Computed values

Compound, Symmetry, Method, Remark, ΔEf [eV/atom], observed
LaFe4B4, P42/n, GGA-PBE, -, -0.42, -
TaTiRu₃Co₃, "P4mm, #99", LDA, doubtful: it includes the strain energy of another functional's geometry, -0.22, -
SnSi₅Ge₆, "P3m1, #156", GGA-PBEsol, -, 0.06, -
ZrSn2PtS8, C2/m, PET-OMAD-S (machine-learned potential), -, -0.67, -
KMgBO3, P63/mmc, MACE-MPA-0 (machine-learned potential), -, -2.50, -
Sc₄BN₅, "R3̄m, #166", MACE-MPA-0 (machine-learned potential), -, -1.25, -
HfPtTe₄, "P2/m, #10", PBE+D3(BJ), -, -0.47, -
PtPdSe₂S₂, "P2₁, #4", LDA, doubtful: it relaxed to a cell whose proportions differ from the given one's by over 8%, -0.28, -
Li₂Ni₂SeO₆, "C2/m, #12", PBE+U, -, -1.56, -
GaAl₂BN₄, "P3m1, #156", SevenNet-0 (machine-learned potential), -, -0.92, -
HfWO₄, "P2₁, #4", LDA, doubtful: it includes the strain energy of another functional's geometry, -2.89, -
rock-salt TaC, -, GGA-PBEsol, -, -0.68, "formation enthalpy = -144.63 kJ/mol, or -0.74948 eV/atom (298 K)"
PbSnBr₄, "C2/m, #12", rev-vdW-DF2, -, -1.07, -
SiGe, I-4m2, PET-MAD-S 1.6 (machine-learned potential), -, 0.00, -
Ba₄Se₃S, "Pm3̄m, #221", GGA-PBEsol, -, -2.06, -
Pb₃Zr₂HfO₉, "Pm, #6", WC, -, -2.65, -
Ti₂Cl₃I₃, "Amm2, #38", PET-OMat-S (machine-learned potential), doubtful: it includes the strain energy of another functional's geometry, -1.37, -
Ca2TiNbO6, P4/mmm, GGA-PBE, -, -2.93, -
ScAgI4, P2/m, PBE+D3(BJ), -, -1.16, -
GeTe, F-43m, PET-OMat-S (machine-learned potential), doubtful: it includes the strain energy of another functional's geometry, 0.16, "GeTe (R3m): formation enthalpy = -7.8 kcal/mol, or -0.169 eV/atom (298 K)"
Hf₃ZrS₈, "Cmmm, #65", WC, doubtful: it includes the strain energy of another functional's geometry, -1.40, -
BaPbO₂, "R3̄m, #166", PBE+D3(BJ), -, -1.52, -
Ir₂P, "Fm3̄m, #225", GGA-PBE, -, -0.37, -
In2NSb, P3m1, r²SCAN, -, 0.12, -
AuGaSe₂, "I4̄2m, #121", LDA, doubtful: it includes the strain energy of another functional's geometry, 0.20, -
GeZnO₂, "P4mm, #99", LDA, -, -1.17, -
RuNbO₄, "Cmmm, #65", LAK, doubtful: it includes the strain energy of another functional's geometry, -2.15, -
Ni4AuCuSn2, Amm2, SCAN, doubtful: it includes the strain energy of another functional's geometry, -0.03, -
Nb2O5, Cmmm, GGA-PBEsol, -, -2.71, Nb2O5 (phase not stated): formation enthalpy = -1901 kJ/mol (298 K)
BaCa2Sb2, Cmc21, PBE+D3, -, -1.08, -
SrZn₂PAs, "P3m1, #156", GGA-PBEsol, -, -0.67, -
Cu₃V₂MnO₆, "C2/m, #12", PBE+U, -, -1.74, -